First-principles data

[HSE06] MgV2O4 in Pbcm: theoretical bandgap energy = 2.7 eV
[HSE06] Eu2MgNbO6 in P21/c: theoretical bandgap energy = 0.0 eV
[HSE06] YAlSe3 in Ama2: theoretical bandgap energy = 2.7 eV
[HSE06] C21H14BrClN2 in P-1: theoretical bandgap energy = 4.0 eV